Calculated properties

PBEsol predicts that InGaCdO4 (space group R3m) has a ρ of 6.692 g/cm³, an average nearest-neighbor distance of 2.040 Å, a length of lattice vector a of 3.383 Å, a lattice parameter c of 27.11 Å and a mean distance between the cadmium site and the 4 closest atoms of 2.159 Å.
r²SCAN+D3(BJ) gives Ti₄GeSSe₉ (space group No. 8) a ρ of 5.090 g/cm³, an average nearest-neighbor distance of 2.509 Å, a length of lattice vector a of 22.09 Å, a unit-cell edge length b of 3.515 Å, a lattice parameter c of 8.676 Å and a lattice angle β of the conventional cell of 102.8 deg.
r2SCAN predicts that titanium vanadium molybdenum nitride (TiVMo₂N₄) (space group No. 156) has a ρ of 7.503 g/cm³, an average nearest-neighbor distance of 2.115 Å, a length of lattice vector a of 2.840 Å, a lattice parameter c of 10.98 Å and a mean distance between the titanium site and the 6 closest atoms of 2.120 Å.
r2SCAN gives magnesium tantalum oxide (MgTa₅O₁₂) (space group No. 5) a ρ of 7.856 g/cm³, an average nearest-neighbor distance of 1.911 Å, a length of lattice vector a of 10.67 Å, a unit-cell edge length b of 7.640 Å, a lattice parameter c of 6.233 Å and a lattice angle β of the conventional cell of 111.1 deg.
r2SCAN gives GeSc2S2Te2 (space group Pmm2) a ρ of 4.510 g/cm³, an average nearest-neighbor distance of 2.582 Å, a length of lattice vector a of 5.602 Å, a unit-cell edge length b of 5.691 Å, a lattice parameter c of 11.13 Å and an average first-shell bond length around the Sc site of 2.793 Å.
r2SCAN predicts that hafnium germanide (HfGe) (space group No. 194) has a ρ of 10.09 g/cm³, an average nearest-neighbor distance of 2.746 Å, a length of lattice vector a of 3.803 Å, a lattice parameter c of 6.596 Å and a mean distance between the hafnium site and the 6 closest atoms of 2.746 Å.
r2SCAN predicts that tantalum carbide (Ta₂C) (space group No. 140) has a ρ of 16.01 g/cm³, an average nearest-neighbor distance of 2.405 Å, a length of lattice vector a of 5.521 Å, a lattice parameter c of 5.089 Å and a mean distance between the carbon site and the 10 closest atoms of 2.433 Å. As measured, Ta2C (phase not stated) has a density of 15.1 g/cm³ (298 K, specific gravity relative to water).
PBEsol gives ZnPd2In (space group P4/mmm) a ρ of 10.58 g/cm³, an average nearest-neighbor distance of 2.678 Å, a length of lattice vector a of 3.036 Å, a lattice parameter c of 6.695 Å and a smallest separation between any palladium atom and another atom of 2.631 Å.
HSE06 predicts that cubic pyrochlore Ca₂Ta₂O₇ (-1% uniaxial strain along [110]) has a ρ of 6.503 g/cm³, an average nearest-neighbor distance of 2.046 Å, a smallest first-neighbour distance of oxygen of 1.959 Å, a maximum distance from O to its first-shell neighbors of 2.261 Å and an average lateral strain of 0.229 %.
r2SCAN gives IrAgCoCu (space group P3m1) a ρ of 12.77 g/cm³, an average nearest-neighbor distance of 2.614 Å, a length of lattice vector a of 2.698 Å, a lattice parameter c of 8.716 Å and a mean distance between the silver site and the 12 closest atoms of 2.726 Å.
r2SCAN predicts that hafnium niobium gallium carbide (HfNbGaC) (space group No. 187) has a ρ of 9.650 g/cm³, an average nearest-neighbor distance of 2.384 Å, a length of lattice vector a of 3.191 Å, a lattice parameter c of 13.78 Å and a mean distance between the hafnium site and the 3 closest atoms of 2.239 Å.
PBEsol gives In3AlAs4 (space group Cmmm) a ρ of 6.463 g/cm³, an average nearest-neighbor distance of 2.721 Å, a length of lattice vector a of 7.913 Å, a unit-cell edge length b of 11.14 Å, a lattice parameter c of 3.911 Å and a mean distance between the arsenic site and the 6 closest atoms of 2.786 Å.
r2SCAN gives ZrZn₂Ga intermetallic (space group No. 194) a ρ of 7.212 g/cm³, an average nearest-neighbor distance of 2.616 Å, a length of lattice vector a of 4.214 Å, a lattice parameter c of 8.736 Å and a mean distance between the zinc site and the 11 closest atoms of 2.772 Å.
rev-vdW-DF2 predicts that CoGe₂F₆ (space group No. 2) has a ρ of 3.784 g/cm³, an average nearest-neighbor distance of 1.915 Å, a length of lattice vector a of 4.973 Å, a unit-cell edge length b of 5.002 Å, a lattice parameter c of 6.072 Å and a mean distance between the cobalt site and the 4 closest atoms of 2.044 Å.
HSE06 predicts that rubidium palladium hydride (Rb₂PdH₆) (space group No. 225) (+0.5% biaxial strain in the (001) plane) has a ρ of 2.962 g/cm³, an average nearest-neighbor distance of 1.948 Å, a smallest first-neighbour distance of palladium of 1.624 Å, a maximum distance from Pd to its first-shell neighbors of 1.625 Å and a lattice strain perpendicular to the (001) planes of -0.384 %.
r2SCAN predicts that titanium iridium oxide (TiIrO₄) (space group No. 47) has a ρ of 7.966 g/cm³, an average nearest-neighbor distance of 1.958 Å, a length of lattice vector a of 6.087 Å, a unit-cell edge length b of 6.436 Å and a lattice parameter c of 6.472 Å.
PBEsol gives Gd3O (space group P6322) a ρ of 8.797 g/cm³, an average nearest-neighbor distance of 2.441 Å, a length of lattice vector a of 6.134 Å, a lattice parameter c of 5.652 Å and a mean distance between the gadolinium site and the 2 closest atoms of 2.441 Å.
r2SCAN gives titanium aluminum carbide (Ti₂Al₂C₃) (space group No. 12) a ρ of 3.890 g/cm³, an average nearest-neighbor distance of 2.032 Å, a length of lattice vector a of 10.26 Å, a unit-cell edge length b of 3.092 Å, a lattice parameter c of 5.175 Å and a lattice angle β of the conventional cell of 104.9 deg.
r2SCAN predicts that PbSrCrSnO₆ (space group No. 216) has a ρ of 7.513 g/cm³, an average nearest-neighbor distance of 2.108 Å, a length of lattice vector a of 7.918 Å and a mean distance between the lead site and the 12 closest atoms of 2.800 Å.
HSE06 gives Ba₅BiPO₂ (space group No. 8) a ρ of 5.438 g/cm³, an average nearest-neighbor distance of 2.707 Å, a length of lattice vector a of 14.34 Å, a unit-cell edge length b of 5.486 Å, a lattice parameter c of 7.845 Å and a lattice angle β of the conventional cell of 108.4 deg.
PBEsol predicts that CoAgAl6 (space group R3m) has a ρ of 4.471 g/cm³, an average nearest-neighbor distance of 2.690 Å, a length of lattice vector a of 2.819 Å, a lattice parameter c of 53.22 Å and a mean distance between the silver site and the 12 closest atoms of 2.774 Å.
HSE06 gives NaCl-type MgTe (+0.5% uniaxial strain along [001]) a ρ of 4.839 g/cm³, an average nearest-neighbor distance of 2.959 Å, a smallest first-neighbour distance of tellurium of 2.959 Å, a maximum distance from Te to its first-shell neighbors of 2.977 Å and an average lateral strain of -0.110 %. Measurements on unstrained MgTe (wurtzite, P63mc) find a density of 3.85 g/cm³.
r2SCAN gives TaPd₇ intermetallic (space group No. 225) a ρ of 12.71 g/cm³, an average nearest-neighbor distance of 2.776 Å, a length of lattice vector a of 7.852 Å and a mean distance between the palladium site and the 12 closest atoms of 2.776 Å.
r2SCAN predicts that magnesium ruthenium palladium germanide (Mg₃RuPd₂Ge₃) (space group No. 189) has a ρ of 6.948 g/cm³, an average nearest-neighbor distance of 2.639 Å, a length of lattice vector a of 7.217 Å, a lattice parameter c of 3.204 Å and a mean distance between the germanium site and the 4 closest atoms of 2.596 Å.